DFT results

K$_2$PaTe$_3$ [C2/m] by r2SCAN+rVV10 → centre of gravity of the occupied Te 5s states with respect to the top of the valence band -10.59 eV, 5p-projected electron count per Te site in the occupied bands 4.7, centre of gravity of the occupied Te 5p states with respect to the top of the valence band -2.16 eV